Simulation summary

Compound & Case & Method & Remark & Reaction energy for uptake of the ligand [eV] \\
\hline
α-AlF3(01-12) at its sixfold site & reaction Al(CF3COO)2* + F* + CF3COOH(g) → Al(CF3COO)3* + HF(g) at a top Al atom (originally bonded to 6 F), 1.92 nm² cell & HSE06-D3(BJ)//r²SCAN+rVV10 & not checked against measurements; a state may be metastable & 1.12 \\
β-ZrF4(100) with one added ZrF4 unit & reaction ZrI* + F* + SiI4(g) → ZrI2* + SiFI3(g) at the added Zr atom (originally bonded to 6 F), 1.54 nm² cell & HSE06-D3(BJ)//r²SCAN+rVV10 & not checked against measurements & -0.16 \\
fluorinated monoclinic ZrO2(-111), with 18.0 F per nm² & reaction Zr* + F* + CH3SH(g) → Zr(SCH3)* + HF(g) at a top Zr atom (originally bonded to 6 F; already out on the surface, 6.4 Å from its lattice site), in a rebuilt form of the surface, 1.33 nm² cell & HSE06-D3(BJ)//r²SCAN+rVV10 & not checked against measurements; the surface has many rebuilt forms, and lower ones may exist; the surface is metastable, as it has a lower form & 0.57 \\